Simulation summary

HSE06 on r²SCAN geometries run on β-Ga2O3 (C2/m) with Bi on 8.33% of the Ga sites (3.2×10²¹ cm⁻³), periodic array of neutral dopants, site beside 6 O, at the undoped r2SCAN lattice, no spin-orbit coupling (remark: not checked against measurements; one dopant per cell can't show mixed charge states) finished: no. of free carriers per dopant (host conduction or valence band) = 0.00
TASK on r²SCAN geometries run on 3C-SiC crystal (F-43m) with 1.5×10²¹ manganese atoms per cubic centimeter incorporated on 3.12% of its silicon sites, neutral dopants arranged periodically, fixed undoped r2SCAN cell, without spin-orbit interaction (remark: not checked against measurements; one dopant per cell can't show mixed charge states) finished: no. of free carriers per dopant (host conduction or valence band) = 0.00
TASK on r²SCAN geometries run on Sb-doped GaN (P63mc, 2.78% of N sites substituted, 1.2×10²¹ cm⁻³), neutral dopants arranged periodically, fixed undoped r2SCAN cell, without spin-orbit interaction (remark: not checked against measurements) finished: no. of free carriers per dopant (host conduction or valence band) = 0.00
r²SCAN run on crystalline InGaZnO4 (R3m) at a substitutional La doping level of 1.4×10²¹/cm³ (In-site fraction 11.1%), Ga and Zn on separate crystal planes, periodically arranged neutral dopants, cell fixed to the undoped r2SCAN one, spin-orbit interaction omitted (remark: not checked against measurements) finished: no. of free carriers per dopant (host conduction or valence band) = 0.00